DFT results

We ran B3LYP on YInSc₂AlGaN₆ (C2) (remark: doubtful: it includes the strain energy of another functional's geometry) and found that its energy of mixing from YInSc2Al2N6 and YInSc2Ga2N6 in the C2 structure is -2.342 meV/atom.